Simulation summary

DFT-LDA run on BaPtO3 (barium platinate) (space group C2/m) (remark: doubtful: it includes the strain energy of another functional's geometry) finished: ΔE_f = -1.89 eV/atom
DFT (PBEsol) run on platinum silver boride Pt2AgB (space group Cmmm) finished: density of states N(E) averaged over approximately E_F ± 0.4 eV = 0.353 states/eV per atom, highest phonon frequency at q = 0 for the cell used in the calculation = 723.5 cm⁻¹
SOGGA run on AgCdCuGeS4 (space group I-4) finished: volume = 20.5 Å³/atom
PET-OMat-S (machine-learned potential) run on intermetallic MgYAgCu (space group F-43m) finished: volume = 20.0 Å³/atom
DFT (PBEsol) run on LiAgSO4 (space group I-4) (remark: doubtful) finished: hole effective mass m_h* harmonically averaged over directions = 8.387 mₑ
r2SCAN meta-GGA run on Ba2AlNbO6 (barium aluminum niobate) (space group Fm-3m), +2.4% uniaxial deformation along [111] finished: calculated energy band gap = 3.38 eV
HSE06 hybrid DFT run on CsIF6 (cesium hexafluoroiodate(V)) (space group R-3), biaxially strained by -2% in the (10-10) plane finished: calculated energy band gap = 5.27 eV
HSE06 hybrid DFT run on Ca2CuO4 (space group I4/mmm) (remark: without LO-TO splitting) finished: top zone-centre optical mode = 654 cm⁻¹
DD-r2SCANH run on Li2S4SiZn (space group I-4) finished: calculated lowest direct band-gap energy E_dir = 5.298 eV
TPSS run on GeTe2 (germanium ditelluride) (space group P-3m1) finished: volume = 27.9 Å³/atom
PET-OMat-S (machine-learned potential) run on intermetallic NiAg8 (space group I4/mmm) finished: volume = 17.0 Å³/atom
DFT (PBEsol) run on hafnium indium boride Hf3InB (space group Pm-3m) finished: volume = 18.9 Å³/atom
DFT (PBEsol) run on Sc3Ga4Si2 (space group P-62m) (remark: without LO-TO splitting) finished: top zone-centre optical mode = 320 cm⁻¹
r2SCAN+D3(BJ) run on intermetallic BaIr (space group R-3m), under 2 GPa pressure finished: volume = 32.4 Å³/atom
DFT (PBEsol) run on ordered In0.25Al0.75As0.25P0.75 (space group R3m) (remark: without LO-TO splitting) finished: top zone-centre optical mode = 450 cm⁻¹
PBEsol0 run on LaOSe (space group I4/mmm) finished: calculated energy band gap = 2.80 eV
BLYP run on ordered In0.5Ga0.5MoO4 (space group P-3m1) finished: frequency of the lowest Γ-point optical mode (negative values denote imaginary frequencies) = -39.08 cm⁻¹
r2SCAN meta-GGA run on BaBr4Ca2I2 (space group C2) finished: mean Br–neighbor distance (3 nearest neighbors) = 3.004 Å, mean I–neighbor distance (3 nearest neighbors) = 3.274 Å
DFT (PBEsol) run on Rb2Cu2HfS4 (space group C222), -1.5% uniaxial strain along [001] finished: volume = 23.1 Å³/atom
PBEsol+DMFT run on C4HfMoSi2 (space group P3m1) finished: largest persistent d-electron local moment in the paramagnet = 0.231 Bohr magnetons, largest instantaneous d-shell magnetic moment = 1.739 Bohr magnetons, quasiparticle mass enhancement 1/Z = 1.184
DFT (PBEsol) run on In6Sb3SeTe2 (space group C2/m) finished: density of states N(E) averaged over approximately E_F ± 0.4 eV = 0.373 states/eV per atom
DFT (PBEsol) run on BaMo2O4 (space group Imma) finished: Debye temperature (elastic) = 253.0 K
HSE06 hybrid DFT run on O2SSeSnSr2 (space group Cm), biaxially strained by -1% in the (100) plane finished: calculated lowest direct band-gap energy E_dir = 3.160 eV
r2SCAN meta-GGA run on Cs3KBeBi2 (space group R3m) finished: ΔE_f = -0.42 eV/atom